Computed values

a-ZrO2 between two TiN(001) contacts, model's only Zr atom bonded to seven O and one N in the amorphous ZrO2 in a stack; PBEsol on r2SCAN geometries (remark: atoms' shifts narrowly missed their lab check; one small model of the interface; the stack has a lower, rebuilt form; the shift's zero is unsure by a few tenths of an eV); initial-state Zr 3d binding-energy shift (relative to the mean line 3 to 5.5 Å from the metal in the amorphous ZrO2): 0.49 eV